Task: estimate the DFT-PBEsol result for Cd4SeTe3 in I-42m.
Answer: hole mass (harmonic mean over directions) 0.136 m_e

Q: What does DFT (LDA) give for Cd3ZnS3Se in Pm (+2.25% uniaxial strain along [010])?
A: The hole mass (harmonic mean over directions) is 0.337 m_e, the energy relative to the unstrained cell is 1.825 meV/atom and the uniaxial stress, positive in tension is 1.116 GPa.

Task: estimate the rev-vdW-DF2 result for Al2B2N3P in Pmm2 (2 GPa).
Answer: hole mass (harmonic mean over directions) 0.850 m_e

Task: estimate the DFT-PBE result for lead tin hafnium oxide (Pb2SnHf3O9) in P4/mmm (remark: doubtful).
Answer: hole mass (harmonic mean over directions) 0.489 m_e

Q: What does DFT-PBEsol give for strontium tin titanium oxide (SrSnTi2O6) in P4mm (remark: doubtful)?
A: The hole mass (harmonic mean over directions) is 0.733 m_e.

Task: estimate the DFT (LDA) result for yttrium gallium nitride (YGaN2) in I41/amd.
Answer: hole mass (harmonic mean over directions) 0.546 m_e

Q: What does LDA+U give for Si2CO2 in I-4m2 (remark: doubtful)?
A: The hole mass (harmonic mean over directions) is 1.004 m_e.

Task: estimate the DFT (LDA) result for PCl3 in R-3 (1 GPa) (remark: doubtful: it relaxed to a cell whose proportions differ from the given one's by over 8%).
Answer: hole mass (harmonic mean over directions) 1.548 m_e

Q: What does r2SCAN+rVV10 give for potassium scandium hafnium oxide (KScHf2O6) in Amm2?
A: The hole mass (harmonic mean over directions) is 1.801 m_e.

Task: estimate the DFT (LDA) result for In3GaSe3S in P3m1 (biaxial ε∥ = -1.5%, (0001) plane).
Answer: hole mass (harmonic mean over directions) 0.170 m_e, energy relative to the unstrained cell 3.453 meV/atom and mean in-plane stress, positive in tension -1.440 GPa

Q: What does PBE+U give for lithium hafnium oxide (Li8HfO6) in R-3?
A: The hole mass (harmonic mean over directions) is 1.196 m_e.

Q: What does LDA+U give for CuZrWO6 in P42nm?
A: The hole mass (harmonic mean over directions) is 2.078 m_e and the largest spin moment on one atom is 0.747 μB.

Q: What does rev-vdW-DF2 give for 3R-MoSSe in R3m (-2% [11-20] uniaxial strain)?
A: The hole mass (harmonic mean over directions) is 0.896 m_e, the energy relative to the unstrained cell is 4.631 meV/atom and the uniaxial stress, positive in tension is -3.907 GPa.

Task: estimate the DFT-PBEsol result for Ga3Al2As5 in Imm2.
Answer: hole mass (harmonic mean over directions) 0.139 m_e

Q: What does DFT-r2SCAN give for an atomically thin sheet of Sb2S3 (uniaxially strained in-plane by +2%, normal to a shortest lattice vector, remaining dimensions unchanged) (remark: doubtful: the k-points may have missed a band edge, or a crossing of bands)?
A: The hole mass (harmonic mean over directions) is 1.492 m_e.

Q: What does DFT (LDA) give for rutile SnO2 in P42/mnm (-3% uniaxial strain along [001])?
A: The hole mass (harmonic mean over directions) is 1.375 m_e, the energy relative to the unstrained cell is 10.81 meV/atom and the uniaxial stress, positive in tension is -9.609 GPa.